1. Co4NiPd (#187): DFT (r2SCAN) DOS near E_F (about ±0.2 eV) 0.593 states/eV per atom, electron spin polarization in an energy window around E_F -54.57 %, VRH shear modulus G 99.76 GPa, aggregate Young's modulus Y (VRH) 258.7 GPa, C11 363.9 GPa, C12 155.4 GPa
2. Mg2Ni3Si Laves phase, -1% strain applied along the [0001] axis: DFT (r2SCAN) DOS near E_F (about ±0.2 eV) 0.364 states/eV per atom, E_strained − E_unstrained 1.056 meV atom⁻¹, uniaxial stress σ (positive in tension) -2.512 GPa
3. CrMnW2 (#225), at the lattice parameters of V2CrMn: WC DOS near E_F (about ±0.2 eV) 0.755 states/eV per atom, average Fermi velocity 3.759 10⁵ m/s, largest on-site spin moment 0.000 Bohr magnetons
4. A15 CoV3, biaxially strained by +2% in the (110) plane: hybrid DFT (HSE06) DOS near E_F (about ±0.2 eV) 0.353 states/eV per atom, E_strained − E_unstrained 12.28 meV atom⁻¹, direction-averaged in-plane stress σ_ip (positive for tension) 7.959 GPa
5. CdGaOY2 (#123): HISS DOS near E_F (about ±0.2 eV) 0.364 states/eV per atom
6. C2PbSi (#25), at 1 gigapascals: DFT (LDA) DOS near E_F (about ±0.2 eV) 0.326 states/eV per atom
7. Ba2Zn3 (#166): DFT (PBEsol) DOS near E_F (about ±0.2 eV) 1.098 states/eV per atom
8. Ca3CoO (Pm-3m): DFT (PBEsol) DOS near E_F (about ±0.2 eV) 0.800 states/eV per atom, electron spin polarization in an energy window around E_F -41.13 %, C12 30.23 GPa, C44 34.09 GPa, largest on-site spin moment 1.294 Bohr magnetons
9. PdPtSi2 (#99), +1% [100] uniaxial strain, lateral dimensions fixed: DFT (r2SCAN) DOS near E_F (about ±0.2 eV) 0.184 states/eV per atom, average Fermi velocity 7.603 10⁵ m/s, E_strained − E_unstrained 0.965 meV atom⁻¹, uniaxial stress σ (positive in tension) 2.078 GPa
10. AuCa6Pt2 (#162), at the lattice parameters of Sr6Pt2Au: DFT (r2SCAN) DOS near E_F (about ±0.2 eV) 0.596 states/eV per atom
11. AuInNi2Sn4 (#164), +1% biaxial strain in (11-20), no Poisson relaxation: DFT (r2SCAN) DOS near E_F (about ±0.2 eV) 0.409 states/eV per atom, E_strained − E_unstrained 2.527 meV atom⁻¹, direction-averaged in-plane stress σ_ip (positive for tension) 1.883 GPa
12. AsGeNi5 (#123): HISS DOS near E_F (about ±0.2 eV) 0.324 states/eV per atom